Simulation summary

At the WC level, 312 MAX phase Ti3C2Ge shows an average DOS within approximately ±0.4 eV of the Fermi level of 0.319 states/eV per atom.
At the DFT (LDA) level, MnFe2Pt2Ni7 intermetallic in Pmmm, #47 (at the lattice parameters of MnFe2Co2Ni7) shows an average DOS within approximately ±0.4 eV of the Fermi level of 0.947 states/eV per atom, a spin polarization near EF of -26.16 % and a max. atomic spin moment ms of 3.049 μ_B.
According to DFT-PBEsol, KFeF3 in P4/mmm has an average DOS within approximately ±0.4 eV of the Fermi level of 0.660 states/eV per atom and a max. atomic spin moment ms of 3.354 μ_B. In experiments on KFeF3 (perovskite, Pm-3m), the ordered moment is 4.4 μB (for Fe, neutron diffraction).
According to LAK, Ga3N2P in P3m1 has an average DOS within approximately ±0.4 eV of the Fermi level of 0.034 states/eV per atom.
According to vdW-DF-C09, Sn3PbGe4Si4 in Cm (-0.5% uniaxial strain along [010]) has an average DOS within approximately ±0.4 eV of the Fermi level of 0.059 states/eV per atom.
At the DFT (LDA) level, the tantalum niobium carbide Ta5NbC6 in P-6, #174 (at a pressure of 1.5 GPa) shows an average DOS within approximately ±0.4 eV of the Fermi level of 0.520 states/eV per atom.
At the vdW-DF2 level, Pt7Ge2Si2 in P3m1, #156 (at the lattice parameters of Co7Ge2Si2) shows an average DOS within approximately ±0.4 eV of the Fermi level of 0.248 states/eV per atom.
According to DFT (r2SCAN), Sr2Pt5Cd5 in P-6m2 has an average DOS within approximately ±0.4 eV of the Fermi level of 0.381 states/eV per atom.
At the DFT (LDA) level, the magnesium aluminum antimonide Mg14AlSb in P-6m2, #187 shows an average DOS within approximately ±0.4 eV of the Fermi level of 0.412 states/eV per atom.
According to LAK, ordered Pd2Ge0.75Si0.25 in P-6m2, #187 has an average DOS within approximately ±0.4 eV of the Fermi level of 0.401 states/eV per atom.
At the DFT (r2SCAN) level, C14 YOs2 in P63/mmc (-3% biaxial strain in the (0001) plane) shows an average DOS within approximately ±0.4 eV of the Fermi level of 0.701 states/eV per atom and an average in-plane stress (tensile positive) of -13.37 GPa.
At the DFT-PBEsol level, ordered W0.25Mo0.75Si2 in C2/m, #12 shows an average DOS within approximately ±0.4 eV of the Fermi level of 0.122 states/eV per atom.
At the DFT-PBEsol level, the titanium iridium oxide TiIr3O8 in Cmmm, #65 shows an average DOS within approximately ±0.4 eV of the Fermi level of 0.405 states/eV per atom.
According to DFT-PBEsol, ordered W0.6Mo0.4Si2 in C2/m, #12 has an average DOS within approximately ±0.4 eV of the Fermi level of 0.124 states/eV per atom.
According to r2SCAN+D3(BJ), In3B5N8 in P3m1, #156 has an average DOS within approximately ±0.4 eV of the Fermi level of 0.240 states/eV per atom.
According to DFT-PBE, the zirconium aluminum carbide Zr3Al3C5 in P63/mmc, #194 (-1% uniaxial deformation along [1-100]) has an average DOS within approximately ±0.4 eV of the Fermi level of 0.094 states/eV per atom, a strain energy Es of 1.462 meV per atom and a uniaxial normal stress (compression negative) of -3.733 GPa.